DFT results

At the DFT (r2SCAN) level, Zr<sub>3</sub>Ru<sub>2</sub>Au (space group P4/mmm) shows an optical reflectivity R at 450 nm of 46 %, an optical reflectivity R at 550 nm of 51 %, an optical reflectivity R at 633 nm of 54 % and an optical reflectivity R at 650 nm of 55 %.
At the DFT (r2SCAN) level, DyCo(CN)<sub>6</sub> (space group P6<sub>3</sub>/mmc) shows a compression modulus of 57 GPa.
According to DFT (r2SCAN), YIr<sub>6</sub>Si<sub>4</sub> (space group P-6m2) has a σ<sub>abs</sub>/V for a small spherical nanoparticle in water at λ = 400–700 nm of 11 μm²/μm³ and a σ<sub>abs</sub>/V for a small spherical nanoparticle in water at λ = 700–1350 nm of 4.9 μm²/μm³.
At the GW (G₀W₀@r2SCAN) level, Ba<sub>2</sub>MgIrO<sub>6</sub> (space group Fm-3m) shows a calculated bandgap of 1.38 eV.
At the DFT (r2SCAN) level, La<sub>2</sub>PdPt<sub>3</sub>P<sub>4</sub> (space group P-4m2) shows a formation energy per atom of -1.15 eV per atom.
According to DFT (r2SCAN), Zr<sub>2</sub>PdZn<sub>16</sub> (space group R3m) has a compression modulus of 116 GPa.
According to DFT (r2SCAN), Y<sub>6</sub>Ir<sub>5</sub>Au (space group Immm) has an intraband plasma frequency of 4.83 eV, a Fermi velocity v<sub>F</sub> (rms) of 6.84 ×10⁵ m/s, a ρλ of 15.0 ×10⁻¹⁶ Ω m², a smallest intraband plasma frequency of 3.60 eV, a largest intraband plasma frequency of 5.41 eV and a product of resistivity and electron mean free path along the most favourable axis of 12.3 ×10⁻¹⁶ Ω m².
According to DFT (r2SCAN), Na<sub>2</sub>Cu<sub>2</sub>PuSe<sub>4</sub> (space group C2/m) has a formation energy per atom of -1.12 eV per atom.